compound, space group, theory, result
NaInP2Se6, P-31c, HSE06 hybrid DFT, calculated E_g^dir 2.26 eV
fluorite-type PtGa2, -, r2SCAN meta-GGA, K_0 135 GPa